Computed values

HSE06-D3(BJ)//r2SCAN+rVV10 predicts that the reaction O-H* + MoOF4 → O-MoF4(OH)* on amorphous SiO2 film surface with an areal OH density of 4.1/nm² (surface cell area 1.45 nm²) (remark: r2SCAN+rVV10 missed its lab check on barriers; one patch of a glass that a learned potential made; the slab has a lower form) has a surface reaction barrier starting from the adsorbed state of 0.83 eV and a saddle-point energy relative to the isolated reactants of -0.16 eV.